clean α-Al2O3(0001) surface, Cl atom (in Cl4Mo; bonded to Mo, and to Al of the surface; Cl-Mo 2.63 Å, Cl-surface Al 2.23 Å) of the adsorbed product of the step MoCl5 → MoCl4* + Cl*, adsorbate coverage of 0.73 per nm² | r2SCAN ΔSCF on r2SCAN+rVV10 geometries (remark: not checked against measurements; the product may have lower forms) | core-level Cl 2p3/2 binding-energy shift (relative to Cl bonded to H in gaseous HCl) -3.10 eV | initial-state part of the Cl 2p3/2 shift (relative to Cl bonded to H in gaseous HCl) -0.52 eV | final-state (screening) part of the Cl 2p3/2 shift (relative to Cl bonded to H in gaseous HCl) -2.58 eV
α-quartz SiO2(10-10) with 7.6 vicinal silanols per nm², Cl atom (in Cl3Hf; bonded to Hf; accepting an H bond from O; one of 3 alike) of the adsorbed product of the step O-H* + HfCl4 → O-HfCl3* + HCl, coverage 0.76 per nm² | r2SCAN ΔSCF on r2SCAN+rVV10 geometries (remark: not checked against measurements; the product may have lower forms) | core-level Cl 2p3/2 binding-energy shift (relative to Cl bonded to Hf in gaseous HfCl4) -1.61 eV | initial-state part of the Cl 2p3/2 shift (relative to Cl bonded to Hf in gaseous HfCl4) -0.89 eV | final-state (screening) part of the Cl 2p3/2 shift (relative to Cl bonded to Hf in gaseous HfCl4) -0.72 eV
HfO2(-111) (monoclinic, hydroxylated, 2.3 terminal OH nm⁻² + 2.3 bridging OH nm⁻²), Cl atom (in C3H7Cl2Si; bonded to Si, and to Hf of the surface; one of 2 alike) of the adsorbed product of the step O-H* + Si(nPr)Cl3 → O-Si(nPr)Cl2* + HCl, adsorbate coverage of 0.76 per nm² | r2SCAN ΔSCF on r2SCAN+rVV10 geometries (remark: not checked against measurements; the product may have lower forms) | core-level Cl 2p3/2 binding-energy shift (relative to Cl bonded to Si in gaseous Si(nPr)Cl3) -2.15 eV | initial-state part of the Cl 2p3/2 shift (relative to Cl bonded to Si in gaseous Si(nPr)Cl3) -0.65 eV | final-state (screening) part of the Cl 2p3/2 shift (relative to Cl bonded to Si in gaseous Si(nPr)Cl3) -1.50 eV
bare Ru(0001), Cl atom (in Cl3OW; bonded to W, and to Ru of the surface) of reacted WOCl4 (split into Cl3OW (on Ru) and Cl (on Ru)), coverage 0.99 per nm² | r2SCAN ΔSCF on r2SCAN+rVV10 geometries (remark: not checked against measurements; other products may be lower) | core-level Cl 2p3/2 binding-energy shift (relative to Cl bonded to W in gaseous WOCl4, after adding the adsorbate-free surface's work function) -1.87 eV | initial-state part of the Cl 2p3/2 shift (relative to Cl bonded to W in gaseous WOCl4, after adding the adsorbate-free surface's work function) 0.61 eV | final-state (screening) part of the Cl 2p3/2 shift (relative to Cl bonded to W in gaseous WOCl4, after adding the adsorbate-free surface's work function) -2.48 eV
bare bixbyite Y2O3(111), Cl atom (in ClMoO2; bonded to Mo, and to Y of the surface) of reacted MoO2Cl2 (split into ClMoO2 (on O and Y) and Cl (on Y)), coverage 0.52 per nm² | r2SCAN ΔSCF on r2SCAN+rVV10 geometries (remark: not checked against measurements; other products may be lower) | core-level Cl 2p3/2 binding-energy shift (relative to Cl bonded to Mo in gaseous MoO2Cl2) -3.20 eV | initial-state part of the Cl 2p3/2 shift (relative to Cl bonded to Mo in gaseous MoO2Cl2) -2.10 eV | final-state (screening) part of the Cl 2p3/2 shift (relative to Cl bonded to Mo in gaseous MoO2Cl2) -1.10 eV
bare RuAl(110), Cl atom (in Cl2MoO2; bonded to Mo) of reacted MoO2Cl2 (split into Cl2MoO (on Al and Ru) and O (on Al and Ru)), coverage 1.00 per nm² | PBEsol ΔSCF on r2SCAN+rVV10 geometries (remark: not checked against measurements; other products may be lower) | core-level Cl 2p3/2 binding-energy shift (relative to Cl bonded to Mo in gaseous MoO2Cl2, after adding the adsorbate-free surface's work function) -3.53 eV
Mo(110) surface with a 1/2 ML (2×1) oxygen overlayer in threefold sites, Cl atom (bonded to Hf, and to 2 Mo of the surface) of intact adsorbed HfCl4, adsorbate coverage of 0.89 per nm² | RPBE ΔSCF on r2SCAN+rVV10 geometries (remark: not checked against measurements; at best metastable, as a reacted form is lower) | core-level Cl 2p3/2 binding-energy shift (relative to Cl bonded to Hf in gaseous HfCl4, after adding the adsorbate-free surface's work function) -2.18 eV
β-Si3N4(0001) with 6.0 NH2 and 6.0 NH per nm², Cl atom (in AlCl2H5HfN3; bonded to Al; accepting 2 H bonds from N) of the adsorbed product of the step Hf-N-H* + AlCl3 → Hf-N-AlCl2* + HCl (earlier: HfCl4 binds at N-H and loses Cl as HCl, then NH3 replaces the grafted group's Cl with NH2, releasing HCl (three times)), coverage 0.67 per nm² | r2SCAN ΔSCF on r2SCAN+rVV10 geometries (remark: not checked against measurements; the product may have lower forms) | core-level Cl 2p3/2 binding-energy shift (relative to Cl bonded to Al in gaseous AlCl3) -3.75 eV | initial-state part of the Cl 2p3/2 shift (relative to Cl bonded to Al in gaseous AlCl3) -2.51 eV | final-state (screening) part of the Cl 2p3/2 shift (relative to Cl bonded to Al in gaseous AlCl3) -1.24 eV
pristine NiAl (110) facet, Cl atom (bonded to B) of intact adsorbed BCl3, adsorbate coverage of 1.08 per nm² | r2SCAN ΔSCF on r2SCAN+rVV10 geometries (remark: not checked against measurements) | core-level Cl 2p3/2 binding-energy shift (relative to Cl bonded to B in gaseous BCl3, after adding the adsorbate-free surface's work function) -3.26 eV | initial-state part of the Cl 2p3/2 shift (relative to Cl bonded to B in gaseous BCl3, after adding the adsorbate-free surface's work function) -0.79 eV | final-state (screening) part of the Cl 2p3/2 shift (relative to Cl bonded to B in gaseous BCl3, after adding the adsorbate-free surface's work function) -2.47 eV
bare Rh(111), Cl atom (in ClSi; bonded to Si) of reacted SiCl2 (split into ClSi (on Rh) and Cl (on Rh)), coverage 1.01 per nm² | r2SCAN ΔSCF on r2SCAN+rVV10 geometries (remark: not checked against measurements; other products may be lower) | core-level Cl 2p3/2 binding-energy shift (relative to Cl bonded to Si in gaseous SiCl2, after adding the adsorbate-free surface's work function) -2.01 eV | initial-state part of the Cl 2p3/2 shift (relative to Cl bonded to Si in gaseous SiCl2, after adding the adsorbate-free surface's work function) 0.31 eV | final-state (screening) part of the Cl 2p3/2 shift (relative to Cl bonded to Si in gaseous SiCl2, after adding the adsorbate-free surface's work function) -2.32 eV
bare Si(100) p(2×2) surface with tilted dimers, Cl atom (bonded to Si of the surface; one of 2 alike) of reacted SnCl4 (split into Cl2Sn (on Si) and 2 × Cl (on Si)), adsorbate coverage of 0.85 per nm² | PBEsol ΔSCF on r2SCAN+rVV10 geometries (remark: not checked against measurements; other products may be lower) | core-level Cl 2p3/2 binding-energy shift (relative to Cl bonded to Sn in gaseous SnCl4) -2.20 eV
clean Si-Co-Si trilayer-terminated CoSi2(111), Cl atom (bonded to Si and Co of the surface) of reacted TiCl4 (split into Cl3Ti (on Co and Si) and Cl (on Co and Si)), adsorbate coverage of 0.91 per nm² | r2SCAN ΔSCF on r2SCAN+rVV10 geometries (remark: not checked against measurements; other products may be lower) | core-level Cl 2p3/2 binding-energy shift (relative to Cl bonded to Ti in gaseous TiCl4, after adding the adsorbate-free surface's work function) -1.81 eV | initial-state part of the Cl 2p3/2 shift (relative to Cl bonded to Ti in gaseous TiCl4, after adding the adsorbate-free surface's work function) 0.74 eV | final-state (screening) part of the Cl 2p3/2 shift (relative to Cl bonded to Ti in gaseous TiCl4, after adding the adsorbate-free surface's work function) -2.55 eV
hydroxylated rutile SnO2(110), with 4.7 terminal OH and 4.7 bridging OH per nm², Cl atom (in Cl3Hf; bonded to Hf; accepting an H bond from O; one of 3 alike) of the adsorbed product of the step O-H* + HfCl4 → O-HfCl3* + HCl, adsorbate coverage of 0.78 per nm² | PBEsol ΔSCF on r2SCAN+rVV10 geometries (remark: not checked against measurements; the product may have lower forms) | core-level Cl 2p3/2 binding-energy shift (relative to Cl bonded to Hf in gaseous HfCl4) -2.38 eV
pristine TiN (100) facet, Cl atom (bonded to Si, and to Ti of the surface; one of 4 alike) of intact adsorbed SiCl4, adsorbate coverage of 0.86 per nm² | r2SCAN ΔSCF on r2SCAN+rVV10 geometries (remark: not checked against measurements; at best metastable, as a reacted form is lower) | core-level Cl 2p3/2 binding-energy shift (relative to Cl bonded to Si in gaseous SiCl4, after adding the adsorbate-free surface's work function) -4.36 eV | initial-state part of the Cl 2p3/2 shift (relative to Cl bonded to Si in gaseous SiCl4, after adding the adsorbate-free surface's work function) -1.49 eV | final-state (screening) part of the Cl 2p3/2 shift (relative to Cl bonded to Si in gaseous SiCl4, after adding the adsorbate-free surface's work function) -2.87 eV
bare Cu(111) surface, Cl atom (bonded to B, and to Cu of the surface) of intact adsorbed BCl2, adsorbate coverage of 1.14 per nm² | PBEsol ΔSCF on r2SCAN+rVV10 geometries (remark: not checked against measurements) | core-level Cl 2p3/2 binding-energy shift (relative to Cl bonded to H in gaseous HCl, after adding the adsorbate-free surface's work function) -3.39 eV
InGaZnO4 (amorphous, 6.9 surface OH per nm²), Cl atom (in Cl4Si2; bonded to Si; one of 4 alike) of the adsorbed product of the step O-H* + O-Si(SiCl3)Cl2* → (O)2Si(SiCl3)Cl* + HCl (earlier: Si2Cl6 binds at O-H and loses Cl as HCl; SiCl3 = trichlorosilyl), adsorbate coverage of 0.86 per nm² | HSE06 ΔSCF on r2SCAN+rVV10 geometries (remark: not checked against measurements; one small patch, and a learned potential made the glass; the surface is metastable, as it has a lower form; the product may have lower forms) | core-level Cl 2p3/2 binding-energy shift (relative to Cl bonded to Si in gaseous Si2Cl6) -1.19 eV
bare Ir(111) surface, Cl atom (bonded to 3 Ir of the surface) of the adsorbed product of the step TaCl5 → TaCl4* + Cl*, adsorbate coverage of 0.98 per nm² | RPBE ΔSCF on r2SCAN+rVV10 geometries (remark: not checked against measurements; the product may have lower forms) | core-level Cl 2p3/2 binding-energy shift (relative to Cl bonded to Ta in gaseous TaCl5, the mean over its unlike such atoms, after adding the adsorbate-free surface's work function) -1.70 eV
hydroxylated monoclinic ZrO2(-111), with 4.5 bridging OH per nm², Cl atom (bonded to Hf, and to Zr of the surface; one of 2 alike) of intact adsorbed HfCl4, coverage 0.75 per nm² | PBEsol ΔSCF on r2SCAN+rVV10 geometries (remark: not checked against measurements; a bond of the surface opens) | core-level Cl 2p3/2 binding-energy shift (relative to Cl bonded to Hf in gaseous HfCl4) -2.58 eV
bare Pnma-NiSi(010) (shortest cell edge along b), Cl atom (in Cl4Mo; bonded to Mo, and to Si of the surface; one of 2 alike) of reacted MoCl5 (split into Cl4Mo (on Ni and Si) and Cl (on Si)), adsorbate coverage of 0.89 per nm² | RPBE ΔSCF on r2SCAN+rVV10 geometries (remark: not checked against measurements; the thin slab distorts; the surface is metastable, as it has a lower form; other products may be lower) | core-level Cl 2p3/2 binding-energy shift (relative to Cl bonded to H in gaseous HCl, after adding the adsorbate-free surface's work function) -3.86 eV
bare W(110) surface, Cl atom (bonded to 3 W of the surface; one of 2 alike) of reacted SiH2Cl2 (split into SiH2 (on W) and 2 × Cl (on W)), adsorbate coverage of 0.88 per nm² | r2SCAN ΔSCF on r2SCAN+rVV10 geometries (remark: not checked against measurements; other products may be lower) | core-level Cl 2p3/2 binding-energy shift (relative to Cl bonded to Si in gaseous SiH2Cl2, after adding the adsorbate-free surface's work function) -1.88 eV | initial-state part of the Cl 2p3/2 shift (relative to Cl bonded to Si in gaseous SiH2Cl2, after adding the adsorbate-free surface's work function) 1.59 eV | final-state (screening) part of the Cl 2p3/2 shift (relative to Cl bonded to Si in gaseous SiH2Cl2, after adding the adsorbate-free surface's work function) -3.47 eV
Si0.5Ge0.5(100)(2×1) surface with one hydrogen atom bonded to each end of every dimer, Cl atom (bonded to Ge of the surface) of reacted Cl2 (split into Cl (on Ge) and Cl (on Si)), adsorbate coverage of 0.82 per nm² | PBEsol ΔSCF on r2SCAN+rVV10 geometries (remark: not checked against measurements; one random arrangement of the alloy; other products may be lower) | core-level Cl 2p3/2 binding-energy shift (relative to Cl bonded to Cl in gaseous Cl2) -4.64 eV
bare Co(0001), Cl atom (bonded to 3 Co of the surface) of reacted AlMe2Cl (split into CH3Al (on Co), CH3 (on Co) and Cl (on Co)), coverage 1.19 per nm² | r2SCAN ΔSCF on r2SCAN+rVV10 geometries (remark: not checked against measurements; other products may be lower) | core-level Cl 2p3/2 binding-energy shift (relative to Cl bonded to Al in gaseous AlMe2Cl, after adding the adsorbate-free surface's work function) -1.62 eV | initial-state part of the Cl 2p3/2 shift (relative to Cl bonded to Al in gaseous AlMe2Cl, after adding the adsorbate-free surface's work function) 1.71 eV | final-state (screening) part of the Cl 2p3/2 shift (relative to Cl bonded to Al in gaseous AlMe2Cl, after adding the adsorbate-free surface's work function) -3.33 eV
bare cubic TaN(100), distorted, Cl atom (in Cl2HSi; bonded to Si, and to Ta of the surface; one of 2 alike) of reacted SiHCl3 (split into Cl2HSi (on Ta) and Cl (on Ta)), coverage 0.65 per nm² | RPBE ΔSCF on r2SCAN+rVV10 geometries (remark: not checked against measurements; the thin slab distorts; the surface is metastable, as it has a lower form; the slab is probably too thin, so it may be 0.4 eV off; other products may be lower) | core-level Cl 2p3/2 binding-energy shift (relative to Cl bonded to Si in gaseous SiHCl3, after adding the adsorbate-free surface's work function) -3.07 eV
AlN(0001) with NH3 adsorbed on a quarter of the first-layer Al atoms and NH2 on all the others, Cl atom (no bond to the surface; accepting 3 H bonds from N) of reacted HCl (split into Cl (with no bond to the surface) and H (on N)), adsorbate coverage of 1.00 per nm² | HSE06 ΔSCF on r2SCAN+rVV10 geometries (remark: not checked against measurements; the slab has an unscreened polarization field; other products may be lower) | core-level Cl 2p3/2 binding-energy shift (relative to Cl bonded to H in gaseous HCl) -6.68 eV